First-principles data

[DFT-HSE06] orthorhombic iron(III) tantalate (space group Pnc2, No. 30): maximum absolute local magnetic moment on Fe (atomic-sphere integration) = 4.04 μB [measured: FeTaO4 (P42/mnm): ordered moment = 2.96 μB (for Fe, 77 K)]
[DFT-r2SCAN] tetragonal Ga1 Rh2 Y5 (space group I4/mcm, No. 140): ΔH_f = -0.67 eV per atom
[DFT-r2SCAN] tetragonal Pt1 Ru1 Sc2 (space group P4/mmm, No. 123), 99Ru Mössbauer spectrum: Ru Mössbauer isomer shift with respect to ruthenium metal = -0.22 mm/s, e²qQ for Ru = -0.29 mm/s, EFG V_zz (Ru) = -3.80 ×10²¹ V/m², (V_xx − V_yy)/V_zz at the Ru site = 0.00
[DFT-r2SCAN] tetragonal Cu2 Ga1 Y3 (space group P4/mmm, No. 123): intraband plasma frequency = 3.71 eV, RMS Fermi velocity = 4.13 ×10⁵ m/s, ρλ = 16.0 ×10⁻¹⁶ Ω m², lowest plasma frequency ω_p = 3.34 eV, highest plasma frequency ω_p in any direction = 3.88 eV, ρ × λ (best axis) = 14.9 ×10⁻¹⁶ Ω m²
[GW (G0W0 from r2SCAN)] monoclinic O8 Sr2 Zr3 (space group C2/m, No. 12): calculated direct gap E_g^dir = 6.46 eV, QP weight at the VBM = 0.77, CBM quasiparticle weight Z = 0.82, calculated band-gap energy (incl. SOC) = 6.29 eV, calculated minimum direct band gap with spin-orbit coupling = 6.46 eV
[DFT-r2SCAN] tetragonal Ge2 Ir1 Mg2 (space group P4/mbm, No. 127): intraband plasma frequency = 3.83 eV, RMS Fermi velocity = 8.09 ×10⁵ m/s, ρλ = 27.2 ×10⁻¹⁶ Ω m², lowest plasma frequency ω_p = 3.28 eV, highest plasma frequency ω_p in any direction = 4.75 eV, ρ × λ (best axis) = 18.1 ×10⁻¹⁶ Ω m²
[DFT-r2SCAN] Y3Ni4Cu2 (space group C2/m): real permittivity ε′ at 633 nm = -3.7, imaginary part of the dielectric function at 633 nm = 19
[r2SCAN+U] rhombohedral Na1 Ni2 Np1 O6 (space group R3, No. 146): net spin moment = 0.00 μB/atom